{"formula": "Zn₃Au₄Ni", "sg": "P4/mmm", "xc": "PET-OMat-S (machine-learned potential)", "elastic modulus C44 [GPa]": 46.75, "ν_VRH": 0.428}
{"formula": "TaNbCAs", "sg": "P63mc", "case": "Ti substituting for Ta, 1 in 8", "xc": "MS0", "DOS near EF (about ±0.4 eV) [states/eV per atom]": 0.312}
{"formula": "beta-InSe", "case": "C substituting for In (C_In), on 1 of 16 sublattice sites", "xc": "r2SCAN+D3(BJ)", "remark": "doubtful: the moment doesn't fit the electron count, so bands are partly filled on this k-mesh", "net spin magnetic moment per cell [μB]": 0.556, "largest on-site spin moment [μB]": 0.103}
{"formula": "Pt₂YMg(1 1 0)", "sg": "Fm3̄m", "case": "7.0 Å thick film", "xc": "r2SCAN+SOC", "remark": "doubtful", "DOS near EF (about ±0.2 eV) [states/eV per atom]": 0.318}
{"formula": "Al₃Co₃Nb₂TaLi₃", "sg": "Cc", "xc": "r²SCAN", "average bond length from Ta to its 14 closest atoms [angstrom]": 2.763}
{"formula": "Ta14SiGe", "sg": "Cmmm", "xc": "AM05", "remark": "doubtful: it includes the strain energy of another functional's geometry", "formation energy per atom [eV per atom]": -0.03}
{"formula": "ZnCaSiGeN₄", "sg": "I4̄", "xc": "r²SCAN", "remark": "doubtful", "hole effective mass (harmonic mean over directions) [m_0]": 1.662}
{"formula": "Zr2ZnSi", "sg": "Amm2", "case": "(010) surface, 7.6 Å film", "xc": "r2SCAN+D3(BJ)", "DOS near EF (about ±0.2 eV) [states/eV per atom]": 0.711}
{"formula": "Cu5P2", "sg": "Ibam", "xc": "PET-OMAD-S (machine-learned potential)", "V/N [Å³/atom]": 12.1}
{"formula": "W3MoS2Te6", "sg": "Pmm2", "case": "neutral S-on-W antisite (site 2 of 3), 48-atom cell, from the pure elements", "xc": "rev-vdW-DF2", "remark": "doubtful: it includes the strain energy of another functional's geometry", "formation enthalpy [eV]": 3.38}
{"formula": "BiLaRb₂Se₄", "sg": "P2/m", "case": "Zn substituting for Bi (Zn_Bi), on 1 of 4 sublattice sites", "xc": "r²SCAN", "net spin magnetic moment per cell [μB]": 1, "largest on-site spin moment [μB]": 0.376}
{"formula": "GaAlTl₂Se₄", "sg": "I4̄2m", "xc": "PBEsol+D3", "me* [m_0]": 0.30}